DFT results

Q: What does AM05 give for the Ni_B defect (next to 1 As and 3 P) in B7P2As3Sb2 [R3m, #160] (substitution level 1/28) (remark: doubtful: it includes the strain energy of another functional's geometry)?
A: The energy of substitution is 0.83 eV.

Q: What does DFT-PBEsol give for vanadium substituting for Co in B20 CoSi (substitution level 1/16) (remark: doubtful)?
A: The energy of substitution is 1.66 eV.

Q: What does PET-MAD-S 1.6 (machine-learned potential) give for I substituting for Te (site 1 of 2) in Y4SnPTe2 [P2/m] (1 in 8)?
A: The energy of substitution is 0.62 eV.

Task: estimate the DFT-PBEsol result for Se substituting for P in InAl4PAs4 [Cm] (1 in 5).
Answer: energy of substitution 0.51 eV